Simulation summary

Q: What does HSE06 (relaxed in HSE06) give for one added water molecule (whole or as two hydroxyls) in amorphous Ga-Zn oxide (Ga:Zn = 2:1) (at a site beside a void where it rests at charge 0 as two hydroxyls, with O bonded to Zn at 1.98 Å, Zn at 2.31 Å, and O bonded to Ga at 1.91 Å, Zn at 1.98 Å, Fermi level at the conduction band minimum, against water vapour) (remark: a learned potential made the glass; not checked against measurements, and a related check on crystals missed; without dispersion; one site in one model; includes a lasting rearrangement of the glass)?
A: The E_form, charge state 0 is -0.34 eV.

Task: estimate the optB88-vdW//rev-vdW-DF2 result for Si-terminated PtSi(011) slab (axes b < a < c) carrying adsorbed BN (remark: the same calculation in rev-vdW-DF2 missed its lab check).
Answer: ΔE_form with BH3, NH3 and H2 gases as the energy reference -0.44 eV

Task: estimate the rev-vdW-DF2 result for OSiO* on Ru(0001) (remark: this method missed its lab check).
Answer: ΔE_form with H2O, SiH4 and H2 gases as the energy reference -1.92 eV

Task: estimate the r2SCAN+rVV10//rev-vdW-DF2 result for Mo(CH2CHCHCH2)2(CH2CHCHCH)* on Mo(110) (remark: the same calculation in rev-vdW-DF2 missed its lab check).
Answer: formation energy relative to Mo(s), CH4(g) and H2(g) 7.98 eV

Task: estimate the DFT-HSE06 result for amorphous indium gallium zinc oxide (In:Ga:Zn = 4:1:1 in atomic ratio) with interstitial oxygen (site whose q = 0 relaxed structure is a peroxide, cation distances 2.01 Å (Zn), 2.21 Å (In) and 2.65 Å (In) for one O, 2.20 and 2.26 Å (both In) for the other, n-type limit with E_F at the CBM, ½O2 reservoir) (remark: a learned potential made the glass; not checked against measurements, and a related check on crystals missed; a single hole may be bound too weakly; one site in one model; includes a lasting rearrangement of the glass).
Answer: E_form, charge state -1 0.42 eV

Q: What does optB88-vdW//rev-vdW-DF2 give for Ni(CH2CHCH2) adsorbed on the Al(CH3)-precovered (6.4 nm⁻²), Al/Ni-terminated NiAl(110) surface (slab cell with a surface area of 0.94 nm²) (remark: the same calculation in rev-vdW-DF2 missed its lab check on clean surfaces; the layer rearranges into a higher form than its reference, and a lower one may exist)?
A: The formation energy relative to Ni(s), CH4(g) and H2(g) is 3.22 eV and the ΔE_ads relative to the clean surface (positive = weaker adsorption) is 0.29 eV.

Q: What does HSE06 (relaxed in HSE06) give for interstitial F in amorphous In-Ga-Zn oxide (In:Ga:Zn = 1:1:4) (at a site where it rests at charge -1 as a fluoride ion, with F bonded to Zn at 1.96 Å, Zn at 2.03 Å, Fermi level at the conduction band minimum, against ½F2) (remark: a learned potential made the glass; not checked against measurements; one site in one model)?
A: The E_form, charge state -1 is -3.14 eV.

Task: estimate the optB88-vdW//rev-vdW-DF2 result for Al(CH3)I adsorbed on the Al-terminated Al3Ta(110) surface (remark: the same calculation in rev-vdW-DF2 missed its lab check).
Answer: formation energy w.r.t. Al(s) + CH4(g) + HI(g) + H2(g) -1.59 eV

Task: estimate the r2SCAN+rVV10//rev-vdW-DF2 result for atomic Rh adsorbed on Rh(111) precovered with 9.9 AlF per nm² (slab cell with a surface area of 1.01 nm²) (remark: the same calculation in rev-vdW-DF2 missed its lab check on clean surfaces; the slab's lower magnetic state isn't used).
Answer: formation energy relative to Rh(s) -0.33 eV and ΔE_ads relative to the clean surface (positive = weaker adsorption) -1.95 eV

Q: What does optB88-vdW//rev-vdW-DF2 give for CN on CH-precovered Ir(111) (7.8 CH/nm²) (slab cell with a surface area of 1.03 nm²) (remark: the same calculation in rev-vdW-DF2 missed its lab check on clean surfaces)?
A: The ΔE_form with CH4, NH3 and H2 gases as the energy reference is 2.18 eV and the ΔE_ads relative to the clean surface (positive = weaker adsorption) is -0.17 eV.

Task: estimate the r2SCAN+rVV10//rev-vdW-DF2 result for cyclic CCCHCHCHCH adsorbed on Si-terminated Mo3Si(110) (remark: the same calculation in rev-vdW-DF2 missed its lab check).
Answer: ΔE_form (ref. CH4(g) and H2(g)) 7.57 eV

Q: What does rev-vdW-DF2 give for surface-bound MoO(OH)Cl2 on silicon-terminated tetragonal MoSi2(112) (remark: this method missed its lab check)?
A: The formation energy w.r.t. Mo(s) + HCl(g) + H2O(g) + H2(g) is -3.76 eV.

Q: What does RPBE//rev-vdW-DF2 give for Mo((CH3)3CN)2(HN(CH3)2)(N(CH3)2)(NH2) adsorbed on Mo/N-terminated β-Mo2N(001) (remark: the same calculation in rev-vdW-DF2 missed its lab check; some starts fell apart, so it may be short-lived)?
A: The formation energy w.r.t. Mo(s) + CH4(g) + NH3(g) + H2(g) is 12.18 eV.

Q: What does HISS give for N on O's site in amorphous In-Zn oxide (In:Zn = 1:3) (mean over sites, Fermi level at the conduction band minimum, against ½N2 and ½O2) (remark: a learned potential made the glass; not checked against measurements, and a related check on crystals missed; a single hole may be bound too weakly)?
A: The E_form, charge state 0 is 4.86 eV.

Q: What does DFT-r2SCAN give for H interstitial near the Si(001) interface with Si3N4 (0.3 Å into the Si from interface 2, bonded to 1 N at charge +1, bonded to 1 Si at charge -1, Fermi level at the VBM of Si, against H2 molecules) (remark: one site in one model; the H stays a proton, with its electrons on the stack's own atoms; not checked against measurements)?
A: The E_form(q = 0) is 0.49 eV.

Q: What does optB88-vdW//rev-vdW-DF2 give for C2H5* on the Si-terminated RhSi(011) surface (MnP structure type, axes b < a < c) (remark: the same calculation in rev-vdW-DF2 missed its lab check)?
A: The ΔE_form (ref. CH4(g) and H2(g)) is 0.38 eV.

Task: estimate the HISS result for O at an interstitial site in amorphous InGaZnO4 formed by cooling at 3 K/ps (averaged over sites, E_F = CBM, ½O2 reference) (remark: a learned potential made the glass; not checked against measurements, and a related check on crystals missed).
Answer: E_form, charge state 0 0.92 eV and E_form, charge state -2 -1.82 eV

Task: estimate the rev-vdW-DF2 result for Al(acac) adsorbed on Al/Ir-terminated IrAl(110) (acac: acetylacetonate) (remark: this method missed its lab check).
Answer: formation energy w.r.t. Al(s) + CH4(g) + H2O(g) + H2(g) 1.58 eV

Q: What does DFT-HSE06 give for interstitial hydrogen near the Si(001)/SiO2 interface (model 3) (0.5 Å into the amorphous SiO2 from interface 1, bonded to 1 Si at charge +1, bonded to 1 Si at charge -1, Fermi level at the VBM of Si, against H2 molecules) (remark: one site in one model; not checked against measurements)?
A: The E_form(q = +1) is -0.43 eV and the E_form(q = -1) is 2.16 eV.

Q: What does RPBE//rev-vdW-DF2 give for TaHCp adsorbed on N-terminated ε-TaN(10-11) (remark: the same calculation in rev-vdW-DF2 missed its lab check)?
A: The formation energy relative to Ta(s), CH4(g) and H2(g) is 4.52 eV.

Task: estimate the r2SCAN+rVV10//rev-vdW-DF2 result for cyclo[CH2CH2CHCHCH] adsorbed on Al/Co-terminated CoAl(110) (remark: the same calculation in rev-vdW-DF2 missed its lab check; the slab's lower magnetic state isn't used).
Answer: ΔE_form (ref. CH4(g) and H2(g)) 4.45 eV

Task: estimate the RPBE//rev-vdW-DF2 result for cyclic CCCHCHCH adsorbed on Si-terminated CoSi2(111) (remark: the same calculation in rev-vdW-DF2 missed its lab check).
Answer: ΔE_form (ref. CH4(g) and H2(g)) 7.52 eV

Task: estimate the rev-vdW-DF2 result for AlCpCl adsorbed on Al/Rh-terminated RhAl(110) (remark: this method missed its lab check; some starts fell apart, so it may be short-lived).
Answer: formation energy w.r.t. Al(s) + CH4(g) + HCl(g) + H2(g) 2.17 eV

Task: estimate the RPBE//rev-vdW-DF2 result for atomic H adsorbed on Al-terminated θ-CuAl2(001) precovered with 10.9 O per nm² (slab cell with a surface area of 1.46 nm²) (remark: the same calculation in rev-vdW-DF2 missed its lab check on clean surfaces; the surface itself rearranges; the layer has a lower arrangement that the search missed; may include a further rebuilding of the surface).
Answer: reaction energy of formation from gaseous H2 -0.14 eV and ΔE_ads relative to the clean surface (positive = weaker adsorption) -0.11 eV

Task: estimate the r2SCAN+rVV10//rev-vdW-DF2 result for CH3CC adsorbed on Sc/Si-terminated ScSi(010) (axes c < a < b) (remark: the same calculation in rev-vdW-DF2 missed its lab check).
Answer: ΔE_form (ref. CH4(g) and H2(g)) 3.87 eV

Q: What does DFT-r2SCAN give for oxygen vacancy (V_O) in amorphous indium zinc oxide with In:Zn = 2:1 (averaged over sites, E_F = CBM, ½O2 reference) (remark: a learned potential made the glass; not checked against measurements)?
A: The E_form, charge state +2 is 1.89 eV.

Task: estimate the DFT-r2SCAN result for an O vacancy near the nitrided SiO2/4H-SiC interface (polar faces) (3.0 Å into the amorphous SiO2 from interface 1, the Si face, (0001), of 4H-SiC against nitrided SiO2, at a site bonded to 2 Si, Fermi level at the VBM of 4H-SiC, against O2 molecules) (remark: one site in one model; a lower state of another sort isn't counted; not checked against measurements).
Answer: E_form(q = +2) 3.83 eV

Q: What does rev-vdW-DF2 give for Ru(CH3C(CH2)CH3)Cl(CO)3 adsorbed on Al-terminated RuAl(100) (remark: this method missed its lab check)?
A: The reaction energy of formation from solid ruthenium and the gases CH4, H2O, HCl and H2 is 5.90 eV.

Q: What does DFT-r2SCAN give for interstitial O2 in amorphous In-Zn-O (In:Zn = 5:1) (void-adjacent site where it sits as triplet O2 in charge state 0, neither O bonded to a metal, E_F at the CBM, relative to O2 gas) (remark: a learned potential made the glass; not checked against measurements, and a related check on crystals missed; without dispersion; one site in one model; includes a lasting rearrangement of the glass)?
A: The E_form, charge state -1 is 0.47 eV.

Task: estimate the RPBE//rev-vdW-DF2 result for CH3CHCH* on the Ni-terminated δ-Ni2Si(100) surface (axes b < a < c) (remark: the same calculation in rev-vdW-DF2 missed its lab check).
Answer: ΔE_form (ref. CH4(g) and H2(g)) 3.11 eV

Task: estimate the optB88-vdW//rev-vdW-DF2 result for Ti(CH3CH(CH3)O)3(CH3C(CH3)O) adsorbed on Si-terminated C54-TiSi2(111) (remark: the same calculation in rev-vdW-DF2 missed its lab check).
Answer: formation energy w.r.t. Ti(s) + CH4(g) + H2O(g) + H2(g) 2.58 eV

Q: What does optB88-vdW//rev-vdW-DF2 give for Ru(CH2C(CH)CH2) adsorbed on Ru/Si-terminated CsCl-type RuSi(110) (remark: the same calculation in rev-vdW-DF2 missed its lab check)?
A: The formation energy relative to Ru(s), CH4(g) and H2(g) is 4.96 eV.